Simulation summary

* rock-salt TiN (Fm-3m), Fe on Ti's site: r2SCAN meta-GGA (remark: not checked against measurements) relaxation volume -0.2 Å³, local moment on the solute 3.3 μB, change in the total moment from the defect 3.6 μB, slope of the formation energy with tensile biaxial strain in the (001) plane 5 meV/%, slope of the formation energy with tensile strain under uniaxial stress along [100] 2 meV/%
* non-crystalline HfO$_{2}$ with 6.7 F atoms per square nanometre, etch step *HfF4 + HF(g) → *HfF4-F + H (on 1 O) (HF splitting its H-F bond), starting geometry around one Hf atom: Hf-O bonds of 1.96, 2.03, 2.03 Å, Hf-F bonds of 2.16, 2.18, 2.25, 2.43 Å, in a cell of 1.19 nm²: rev-vdW-DF2//r2SCAN+rVV10 (remark: not checked against measurements; a barrierless path may exist; a higher saddle may lie on the way; one patch of a glass that a learned potential made; one site of one small amorphous model; the saddle covers only a later part of the step; the surface is metastable, as it has a lower form) activation barrier (from the adsorbed state) 0.39 eV, transition-state energy (relative to the separated reactants) -0.60 eV
* amorphous Al2O3 between TaN(001) electrodes with 4.8 more O per nm², Al atom (bonded to 4 O at 1.85 to 1.99 Å; 1.6 Å from the defect's centre; 3.1 Å into the amorphous Al2O3 from the electrode's outer plane) at an O vacancy (2.0 Å into the amorphous Al2O3 from the electrode's outer plane) in a stack: r2SCAN ΔSCF (remark: atoms' shifts narrowly missed their lab check; one small model of the interface; the stack has a lower, rebuilt form; a lower structure may be missing; the oxide's binding energies are probably too high) core-level Al 2p binding energy (from the Fermi level, calibrated to one measured line) 73.97 eV
* Pd$_{2}$Zn (#62): rev-vdW-DF2 (remark: not checked against measurements; counts from a falsely ferromagnetic state of an element) formation energy -0.5 eV/atom
* low quartz (silicon dioxide), P replacing Si next to N replacing O, charge +1, spin 1/2, about C1 symmetry, nucleus: N with 1 P at 1.62 Å and 1 Si at 1.75 Å, part of the defect and with the most spin: HSE06 hybrid DFT isotropic ¹⁴N hyperfine coupling a 26.6 MHz, axial ¹⁴N hyperfine coupling b (A∥ = a + 2b) 39.9 MHz, net spin on the atom (in its Voronoi cell) 0.849 electrons, net s spin on the atom (in its PAW sphere) 0.020 electrons, net p spin on the atom (in its PAW sphere) 0.542 electrons
* the gas-phase dissociation WClBr3 → WBr3 + Cl: r2SCAN-D4//ωB97X-D3(BJ) (remark: not checked against measurements) bond dissociation energy at 0 K 4.08 eV
* amorphous InGaZnO4 of low density (5.24 g/cm³), O atom (bonded to 1 In, 1 Ga and 1 Zn at 1.81 to 2.06 Å), defect-free, quenched sample 6: r2SCAN with semicore states (remark: such values missed their lab check; a learned potential made the glass) quadrupole coupling C_Q of ¹⁷O 4.44 MHz
* extra gallium atom in organosilicate glass (SiCOH) with one methyl group per three Si, net charge +2, mean of per-cell minimum-energy sites: r2SCAN meta-GGA (remark: the glass is a bond-switching model) Bader charge of Ga 1.43 e, net spin moment 1 μB
* w-Ga$_{0.75}$Sc$_{0.25}$N:Al with Al at 16.7% of cation sites, fully relaxed, one Ga$_{28}$Sc$_{12}$Al$_{8}$N$_{48}$ SQS, uniform switching through the layered hexagonal (P6_3/mmc) structure: DFT-LDA spontaneous polarization (half the charge switched along c) 122.6 μC/cm²
* CH$_{3}$C(CH$_{3}$)O on the Si-terminated C49-TiSi$_{2}$(021) surface (a < c < b): rev-vdW-DF2 (remark: this method missed its lab check on binding energies; the surface itself rearranges) harmonic free energy of adsorption at 10 Pa (200 °C) -0.05 eV, harmonic free energy of adsorption at 10 Pa (300 °C) 0.24 eV, harmonic free energy of adsorption at 10 Pa (400 °C) 0.53 eV
* amorphous HfF$_{4}$, reaction Hf* + 4 F* + Hacac(g) → Hf vacancy + HfF3(acac)(g) + HF(g) at a top Hf atom (originally bonded to 6 F), A = 1.39 nm² per surface cell: ωB97M-V//r2SCAN+rVV10 (remark: r2SCAN+rVV10 missed its lab check on which materials etch; one site of one small amorphous model) overall reaction energy per atom removed 2.68 eV
* gaseous Si2Me6, name: hexamethyldisilane: binary-encounter-Bethe (BEB) theory on Hartree-Fock orbitals with an ωB97M-V threshold (remark: not checked against measurements) total electron-impact ionization cross section at 10 eV 0.313 Å², total electron-impact ionization cross section at 12 eV 0.927 Å², total electron-impact ionization cross section at 15 eV 2.89 Å², total electron-impact ionization cross section at 20 eV 8.76 Å², total electron-impact ionization cross section at 30 eV 16.9 Å², total electron-impact ionization cross section at 50 eV 23.2 Å²
* bare Co(0001) surface, reaction Hf(NMe2)4 → C8H23HfN4* + H* (by C-H scission; Hf(NMe2)4 = tetrakis(dimethylamido)hafnium) at a full inhibitor layer of aniline (bound by aniline → C6H6N* + ½ H2; 2.0 per nm²), slab cell with a surface area of 1.47 nm²: optB88-vdW//r2SCAN+rVV10 (remark: not checked against measurements; the inhibitors move aside, over an unknown barrier) reaction energy (from the separated reactants to the adsorbed products) -0.74 eV
* surface reaction CHCHCHCHCHC(ads) + O(ads) → CCHCHCHCHC(ads) + OH(ads) on Rh(111): RPBE//rev-vdW-DF2 activation barrier from the separately adsorbed reactants 1.38 eV
* wurtzite-type GaN with magnesium substituted on 8.33% and tin on 8.33% of the cation sites, no applied stress, one SQS realization with cell contents Ga$_{40}$Mg$_{4}$Sn$_{4}$N$_{48}$: DFT (PBEsol) (remark: not checked against measurements) electromechanical coupling kt² 2.5 %
* bare Ru(0001) surface, (cyclopentadienyl)tris(dimethylamido)hafnium adsorbed, slab cell with a surface area of 1.01 nm²: transition-state theory on r2SCAN+rVV10 (remark: crowded by its periodic images) Arrhenius activation energy of molecular desorption (250 °C) 3.47 eV, log10 of the prefactor of molecular desorption in s⁻¹ (250 °C) 23.8, log10 of the rate constant of molecular desorption in s⁻¹ (150 °C) -17.5, log10 of the rate constant of molecular desorption in s⁻¹ (250 °C) -9.6, log10 of the rate constant of molecular desorption in s⁻¹ (350 °C) -4.2, log10 of the rate constant of molecular desorption in s⁻¹ (450 °C) -0.4
* LaAuCd (P-62m), r2SCAN structure: LAK product ρλ of resistivity and mean free path (constant mean free path, along a) 19.2 ×10⁻¹⁶ Ω m², product ρλ of resistivity and mean free path (constant mean free path, along c) 11.4 ×10⁻¹⁶ Ω m², product ρλ of resistivity and mean free path (constant mean free path, from the conductivity's mean over directions) 15.6 ×10⁻¹⁶ Ω m²
* In-Zn-O in the amorphous phase (In:Zn at. ratio 2:1), In atom (bonded to 6 O at 2.09 to 2.42 Å), sample 2, generated by quenching, no defect introduced: r2SCAN meta-GGA (remark: such values missed their lab check, which had only other elements; a learned potential made the glass) quadrupole coupling C_Q of ¹¹⁵In 189 MHz, field-gradient asymmetry η 0.77
* the reaction AlHF2* → AlHF* + F* on Mo(110): harmonic transition-state theory on optB88-vdW//rev-vdW-DF2 (remark: the same calculation in rev-vdW-DF2 missed its lab check on barriers; a bond is so stretched that an adsorbate may be little more than its pieces) log10 of the forward rate constant in s⁻¹ (200 °C) 6.9, log10 of the forward rate constant in s⁻¹ (300 °C) 8.0, log10 of the forward rate constant in s⁻¹ (400 °C) 8.7
* amorphous Al$_{2}$O$_{3}$ film surface with an areal OH density of 7.2/nm², reaction O-H* + MoO2Cl2 → O-MoO2Cl* + HCl at a full inhibitor layer of hexanethiol (bound by HexSH + OH* → C6H13S* + H2O; 4.5 per nm²), slab cell with a surface area of 1.11 nm²: r2SCAN+rVV10 (remark: one patch of a glass that a learned potential made; the slab has a lower form) Bader charge of the reacting O atom at the transition state -1.51 e, Bader charge of the reacting H atom at the transition state 0.44 e, Bader charge of the reacting Mo atom at the transition state 2.49 e, Bader charge of the reacting Cl atom at the transition state -0.46 e
* CaTiO$_{3}$ (perovskite, 8 f.u. cell, 1 Mg in place of Ca), stress-free, space group Pm, pseudocubic axes a ≤ b ≤ c: DFT-LDA (remark: the same calculation in PBEsol on the r2SCAN+rVV10 structure missed its lab check) optical permittivity along a 6.34, optical permittivity along b 6.25, optical permittivity along c 6.18
* scandium trialuminide (#221), free-standing (100) slab, 1.02 nm thick,, 5 atomic layers, symmetric Al termination: r2SCAN meta-GGA density of states at the Fermi level 0.321 states/(eV atom)
* process Si(CH$_{3}$)$_{3}$(OSiH$_{3}$) + H$_{2}$O → Si(OH)(CH$_{3}$)$_{3}$ + SiH$_{3}$(OH) in the aqueous phase, 1 molar in pure water, molecules treated as undissociated, explicit solvent omitted: LC-ωPBE-D3(BJ)/SMD//B3LYP-D4 (remark: checked against only a few measurements) Gibbs energy of reaction at 25 °C 10.3 kJ/mol
* amorphous In-Ga-Zn oxide (In:Ga:Zn = 5:1:6), O atom (bonded to 3 In and 1 Zn; 2.72 Å from the defect) at interstitial H (charge +1; as a hydroxyl; nearest metals Zn at 2.3 Å, Zn at 2.5 Å, In at 2.5 Å, In at 2.7 Å and In at 2.9 Å): HSE06 on r2SCAN geometries (remark: such values missed their lab check; a learned potential made the glass; the sign means little, as η is near 1) quadrupole coupling C_Q of ¹⁷O 1.46 MHz